Computed values

When NiTaS2 [Pnma, No. 62] (non-spin-polarized) is calculated with DFT-r2SCAN, the B_0 is 116 GPa.

When sodalite-type LaB3C3 is calculated with DFT-r2SCAN, the density ρ is 5.81 g/cc, the signed distance to the hull of all other phases (positive above) is 306 meV atom⁻¹ and the cohesive energy E_c is 6.61 eV per atom.

When LaMnSnH [P4/nmm, No. 129] is calculated with r²SCAN+rVV10, the magnetic moment per atom is 0.00 μB per atom.

We ran DFT-r2SCAN on U2AsN2 [P-3m1, No. 164] and found that its formation energy is -1.57 eV per atom.

When KCoCl3 [C2/c, No. 15] is calculated with r²SCAN+rVV10, the density ρ is 2.51 g/cc and the cohesive energy E_c is 3.38 eV per atom.

We ran DFT-r2SCAN on TlNi2SbTe2 [P63/mmc] and found that its formation energy is -0.26 eV per atom.

When Ag7GeO4 [F-43m, No. 216] is calculated with DFT-r2SCAN, the density ρ is 6.74 g/cc, the cohesive energy E_c is 3.28 eV per atom and the density of states at the Fermi energy is 0.572 per eV per atom.

We ran DFT-HSE06 on Li2TiN2 [P-3m1, No. 164] and found that its computed band gap is 1.93 eV.

We ran r²SCAN+U on MgVICl3 [C2/m, No. 12] and found that its density ρ is 3.16 g/cc and its signed distance to the hull of all other phases (positive above) is 22 meV atom⁻¹.

We ran DFT-r2SCAN on EuNi2 [P63/mmc, No. 194] and found that its B_0 is 95 GPa.

We ran DFT-r2SCAN on Cu3FeGeS5 [P1] and found that its formation energy is -0.45 eV per atom.

We ran r²SCANh on CrAs2O7 [P21, No. 4] and found that its atomic volume is 13.4 Å³/atom.